Computed values

bare Si(001)-(2×1) surface, biaxial strain +3.0%, neutral Sb atom on Si's site, surface supercell of 2.51 nm² by r²SCAN+rVV10 (remark: a bare dimer is flat rather than buckled in some state; a structure isn't fully relaxed; on this stretched face a flat dimer may be lower; the reference has a trapped carrier, so it depends on that one's depth) -> mean length of the Sb atom's bonds to the host (in the top atomic layer) 2.64 Å, mean length of the Sb atom's bonds to the host (in the third atomic layer (under a dimer row)) 2.79 Å